Computed values

At the PBE-D3 level, MOF-74(Mg) with Mg occupying 1 out of 6 metal positions and Cl on the aromatic rings shows a binding energy of PH3 of 68.1 kJ mol⁻¹, a binding energy of CO2 of 47.9 kJ mol⁻¹, a diameter of the largest sphere that fits in the pores of 9.99 angstrom and a maximum diameter of a sphere that can diffuse through of 8.6 angstrom.

According to PET-MAD, on a structure that it relaxed and DFT didn't, the (101) face of CoMgAs (Pnma, No. 62) has an adsorption energy of atomic chlorine with the structure optimized and evaluated by a machine-learning potential of -2.21 eV.